Simulation summary

DFT (PBEsol) predicts that the Fe-Co-Pt compound FeCoPt2 in Fm-3m, no. 225 (remark: not the ground state) has a cell volume per atom of 13.3 Å^3/atom.
PET-OMAD-S (machine-learned potential) gives the Au-Cu compound AuCu2 in P-3m1, no. 164 a cell volume per atom of 13.6 Å^3/atom.
PET-OMat-S (machine-learned potential) gives the hafnium zirconium selenide HfZr2Se6 in P-3m1, no. 164 (at 2 GPa) a cell volume per atom of 23.3 Å^3/atom.
PET-MAD-S 1.6 (machine-learned potential) predicts that the indium gallium aluminum antimonide InGaAl8Sb10 in Cm, no. 8 has a cell volume per atom of 30.0 Å^3/atom.